Simulation summary

KAlF$_4$ (P4/mmm) by r2SCAN meta-GGA -> mean atoms-in-molecules (AIM) basin volume for K 20.4 Å³, mean atoms-in-molecules (AIM) basin volume for Al 3.0 Å³, mean atoms-in-molecules (AIM) basin volume for F 14.4 Å³
MgV$_2$O$_2$F$_6$ (P1) by r2SCAN+U -> mean atoms-in-molecules (AIM) basin volume for Mg 4.6 Å³, mean atoms-in-molecules (AIM) basin volume for V 7.8 Å³, mean atoms-in-molecules (AIM) basin volume for O 16.6 Å³, mean atoms-in-molecules (AIM) basin volume for F 16.4 Å³
YbBr3 (R-3) by r2SCAN+rVV10 -> mean atoms-in-molecules (AIM) basin volume for Yb 14.6 Å³, mean atoms-in-molecules (AIM) basin volume for Br 38.4 Å³
Ag$_2$WTe$_4$O$_{12}$ (C2/c) by r2SCAN meta-GGA -> mean atoms-in-molecules (AIM) basin volume for Ag 18.2 Å³, mean atoms-in-molecules (AIM) basin volume for W 9.1 Å³, mean atoms-in-molecules (AIM) basin volume for Te 17.2 Å³, mean atoms-in-molecules (AIM) basin volume for O 13.9 Å³
Nd$_3$CoGaSe$_7$ (P6$_3$) by r2SCAN meta-GGA -> mean atoms-in-molecules (AIM) basin volume for Nd 19.8 Å³, mean atoms-in-molecules (AIM) basin volume for Co 12.0 Å³, mean atoms-in-molecules (AIM) basin volume for Ga 13.4 Å³, mean atoms-in-molecules (AIM) basin volume for Se 30.6 Å³
La4YS5 (I4/m) by r2SCAN meta-GGA -> mean atoms-in-molecules (AIM) basin volume for La 22.6 Å³, mean atoms-in-molecules (AIM) basin volume for Y 16.1 Å³, mean atoms-in-molecules (AIM) basin volume for S 28.0 Å³
Y$_3$Pd$_3$Al$_8$ (C2/m) by r2SCAN meta-GGA -> mean atoms-in-molecules (AIM) basin volume for Y 15.8 Å³, mean atoms-in-molecules (AIM) basin volume for Pd 30.2 Å³, mean atoms-in-molecules (AIM) basin volume for Al 15.0 Å³
Zr$_6$NiAl$_2$ (P$\bar{6}$2m) by r2SCAN meta-GGA -> mean atoms-in-molecules (AIM) basin volume for Zr 18.7 Å³, mean atoms-in-molecules (AIM) basin volume for Ni 21.4 Å³, mean atoms-in-molecules (AIM) basin volume for Al 24.6 Å³
ThCr2Si2-type BaCo$_2$As$_2$ by r2SCAN meta-GGA -> mean atoms-in-molecules (AIM) basin volume for Ba 25.8 Å³, mean atoms-in-molecules (AIM) basin volume for Co 13.1 Å³, mean atoms-in-molecules (AIM) basin volume for As 23.4 Å³
La$_4$Ir$_2$Pt (I$\bar{4}$2d) by r2SCAN meta-GGA -> mean atoms-in-molecules (AIM) basin volume for La 22.5 Å³, mean atoms-in-molecules (AIM) basin volume for Ir 31.8 Å³, mean atoms-in-molecules (AIM) basin volume for Pt 31.6 Å³
ScCo$_3$Ga$_2$ (P6/mmm) by r2SCAN meta-GGA -> mean atoms-in-molecules (AIM) basin volume for Sc 11.5 Å³, mean atoms-in-molecules (AIM) basin volume for Co 14.2 Å³, mean atoms-in-molecules (AIM) basin volume for Ga 15.1 Å³
MnCoNiSi (F$\bar{4}$3m) by r2SCAN meta-GGA -> mean atoms-in-molecules (AIM) basin volume for Mn 9.8 Å³, mean atoms-in-molecules (AIM) basin volume for Co 11.5 Å³, mean atoms-in-molecules (AIM) basin volume for Ni 11.8 Å³, mean atoms-in-molecules (AIM) basin volume for Si 12.6 Å³
BaCuIrO6 (C2) by r2SCAN meta-GGA -> mean atoms-in-molecules (AIM) basin volume for Ba 25.3 Å³, mean atoms-in-molecules (AIM) basin volume for Cu 8.4 Å³, mean atoms-in-molecules (AIM) basin volume for Ir 10.5 Å³, mean atoms-in-molecules (AIM) basin volume for O 14.7 Å³
Ir$_4$InSb$_{12}$ (Im$\bar{3}$) by r2SCAN meta-GGA -> mean atoms-in-molecules (AIM) basin volume for Ir 22.1 Å³, mean atoms-in-molecules (AIM) basin volume for In 25.0 Å³, mean atoms-in-molecules (AIM) basin volume for Sb 24.9 Å³
Sb$_4$Se$_3$S$_3$ (Pmc2$_1$) by r2SCAN+rVV10 -> mean atoms-in-molecules (AIM) basin volume for Sb 22.8 Å³, mean atoms-in-molecules (AIM) basin volume for Se 28.8 Å³, mean atoms-in-molecules (AIM) basin volume for S 27.2 Å³
Li$_2$SiSeS$_2$ (Cmc2$_1$) by r2SCAN meta-GGA -> mean atoms-in-molecules (AIM) basin volume for Li 3.8 Å³, mean atoms-in-molecules (AIM) basin volume for Si 7.0 Å³, mean atoms-in-molecules (AIM) basin volume for Se 35.8 Å³, mean atoms-in-molecules (AIM) basin volume for S 37.0 Å³
CePt$_4$B (P6/mmm) by r2SCAN meta-GGA -> mean atoms-in-molecules (AIM) basin volume for Ce 19.1 Å³, mean atoms-in-molecules (AIM) basin volume for Pt 18.4 Å³, mean atoms-in-molecules (AIM) basin volume for B 6.3 Å³
Sr$_5$YTe$_6$ (C2/m) by r2SCAN+rVV10 -> mean atoms-in-molecules (AIM) basin volume for Sr 20.4 Å³, mean atoms-in-molecules (AIM) basin volume for Y 17.8 Å³, mean atoms-in-molecules (AIM) basin volume for Te 50.4 Å³
Ag2PbCl4 (C2/m) by r2SCAN+rVV10 -> mean atoms-in-molecules (AIM) basin volume for Ag 21.2 Å³, mean atoms-in-molecules (AIM) basin volume for Pb 24.3 Å³, mean atoms-in-molecules (AIM) basin volume for Cl 29.5 Å³
CsNbBr$_6$ (C2/c) by r2SCAN+rVV10 -> mean atoms-in-molecules (AIM) basin volume for Cs 36.8 Å³, mean atoms-in-molecules (AIM) basin volume for Nb 12.1 Å³, mean atoms-in-molecules (AIM) basin volume for Br 35.1 Å³
Fe$_4$Rh (I4/m) by r2SCAN meta-GGA -> mean atoms-in-molecules (AIM) basin volume for Fe 11.4 Å³, mean atoms-in-molecules (AIM) basin volume for Rh 16.3 Å³
Rb2MgMnCl6 (R-3m) by r2SCAN+U+rVV10 -> mean atoms-in-molecules (AIM) basin volume for Rb 28.0 Å³, mean atoms-in-molecules (AIM) basin volume for Mg 5.3 Å³, mean atoms-in-molecules (AIM) basin volume for Mn 10.8 Å³, mean atoms-in-molecules (AIM) basin volume for Cl 30.6 Å³
AgCrHfS$_4$ (Imma) by r2SCAN meta-GGA -> mean atoms-in-molecules (AIM) basin volume for Ag 21.3 Å³, mean atoms-in-molecules (AIM) basin volume for Cr 10.1 Å³, mean atoms-in-molecules (AIM) basin volume for Hf 12.3 Å³, mean atoms-in-molecules (AIM) basin volume for S 24.8 Å³
Rh$_2$AgZn$_9$ (P4/mmm) by r2SCAN meta-GGA -> mean atoms-in-molecules (AIM) basin volume for Rh 17.5 Å³, mean atoms-in-molecules (AIM) basin volume for Ag 17.5 Å³, mean atoms-in-molecules (AIM) basin volume for Zn 12.7 Å³
Sc$_2$VNi$_9$ (P4/mmm) by r2SCAN meta-GGA -> mean atoms-in-molecules (AIM) basin volume for Sc 9.2 Å³, mean atoms-in-molecules (AIM) basin volume for V 9.1 Å³, mean atoms-in-molecules (AIM) basin volume for Ni 12.7 Å³
Mn$_2$CrO$_4$ (P$\bar{1}$) by r2SCAN+U -> mean atoms-in-molecules (AIM) basin volume for Mn 9.9 Å³, mean atoms-in-molecules (AIM) basin volume for Cr 7.7 Å³, mean atoms-in-molecules (AIM) basin volume for O 12.3 Å³
NaY(SO$_4$)$_2$ (P2$_1$/m) by r2SCAN meta-GGA -> mean atoms-in-molecules (AIM) basin volume for Na 8.7 Å³, mean atoms-in-molecules (AIM) basin volume for Y 12.3 Å³, mean atoms-in-molecules (AIM) basin volume for S 3.4 Å³, mean atoms-in-molecules (AIM) basin volume for O 15.6 Å³
Ag$_3$Zn$_3$Ga$_2$ (C2/m) by r2SCAN meta-GGA -> mean atoms-in-molecules (AIM) basin volume for Ag 18.1 Å³, mean atoms-in-molecules (AIM) basin volume for Zn 14.6 Å³, mean atoms-in-molecules (AIM) basin volume for Ga 16.1 Å³
Rb$_3$Ce$_3$MgSe$_8$ (R$\bar{3}$m) by r2SCAN+rVV10 -> mean atoms-in-molecules (AIM) basin volume for Rb 29.2 Å³, mean atoms-in-molecules (AIM) basin volume for Ce 20.0 Å³, mean atoms-in-molecules (AIM) basin volume for Mg 6.6 Å³, mean atoms-in-molecules (AIM) basin volume for Se 39.7 Å³
Ti$_3$Ru$_2$Au (P4/mmm) by r2SCAN meta-GGA -> mean atoms-in-molecules (AIM) basin volume for Ti 9.6 Å³, mean atoms-in-molecules (AIM) basin volume for Ru 20.1 Å³, mean atoms-in-molecules (AIM) basin volume for Au 22.7 Å³
Cs$_2$MnI$_2$Br$_4$ (I4/mmm) by r2SCAN+U+rVV10 -> mean atoms-in-molecules (AIM) basin volume for Cs 38.1 Å³, mean atoms-in-molecules (AIM) basin volume for Mn 11.2 Å³, mean atoms-in-molecules (AIM) basin volume for I 43.8 Å³, mean atoms-in-molecules (AIM) basin volume for Br 35.8 Å³
Ni$_7$PdPt$_3$ (P1) by r2SCAN meta-GGA -> mean atoms-in-molecules (AIM) basin volume for Ni 10.5 Å³, mean atoms-in-molecules (AIM) basin volume for Pd 14.3 Å³, mean atoms-in-molecules (AIM) basin volume for Pt 16.4 Å³